Simulation summary

1. Ta$_{2}$Zr$_{2}$Mg$_{5}$ (Immm): SG4 volume per atom 21.0 Å^3/atom
2. AgCo$_{4}$Hf (F$\bar{4}$3m), substitutional copper on the silver site, 1 in every 4 substituted: vdW-DF-cx (remark: doubtful: it includes the strain energy of another functional's geometry) substitution energy E$_{sub}$ -0.18 eV
3. Al$_{8}$Fe$_{4}$Ca (I4/mmm), neutral iron vacancy defect, 26-atom cell, chemical potentials of the pure elements: HSE06 (remark: doubtful: it includes the strain energy of another functional's geometry) energy of formation 1.68 eV
4. HfMnF$_{6}$ (Fm$\bar{3}$m), neutral native hafnium interstitial, supercell size: 32 atoms: r²SCAN+rVV10 net magnetic moment of the simulation cell (spin only) 24 μB, maximum atom-resolved spin moment 4.406 μB
5. CrKS$_{2}$O$_{8}$ (P$\bar{3}$), substitutional chlorine on the oxygen site (4-fold site), 1 in every 24 substituted: PBEsol net magnetic moment of the simulation cell (spin only) 10 μB, maximum atom-resolved spin moment 2.536 μB
6. Pd$_{4}$Sr$_{2}$As$_{3}$ (1 0 0) (I$\bar{4}$m2), film 8.5 angstroms in thickness: LDA (remark: doubtful: it includes the strain energy of another functional's geometry) surface energy per unit area 1.20 J/m2
7. chalcopyrite CdGeAs2 (I-42d), Mo substituting for Cd, 1 in 8: r²SCAN substitution energy E$_{sub}$ 2.08 eV
8. MoW$_{3}$C$_{4}$, film with its surfaces parallel to the (100) planes, ~7 Å slab cut parallel to the {11-20} planes of the hexagonal parent structure: HSE06 (remark: doubtful) electronic DOS in a window of about ±0.2 eV centered on the Fermi energy 0.247 states/eV per atom